Simulation summary

Within DFT-r2SCAN, O interstitial in amorphous InGaZnO4 (charge 0, as a peroxide ion, with O bonded to In at 2.22 Å, and O bonded to Ga at 1.92 Å, Ga at 2.08 Å, In at 2.39 Å) (remark: a learned potential made the glass) is found to have a bond distance R_O–O of 1.468 angstrom, a highest harmonic vibrational frequency of the defect atoms (host fixed) of 919 cm-1 and an average net Bader charge on that O of -0.73 e. Within DFT-r2SCAN, a peroxide defect formed by hole self-trapping (charge state +2) in a-Ga2O3 (charge +2, as a peroxide ion, with O bonded to Ga at 1.89 Å, Ga at 1.95 Å, and O bonded to Ga at 1.91 Å) (remark: a learned potential made the glass) is found to have a bond distance R_O–O of 1.476 angstrom, a highest harmonic vibrational frequency of the defect atoms (host fixed) of 868 cm-1 and an average net Bader charge on that O of -0.69 e.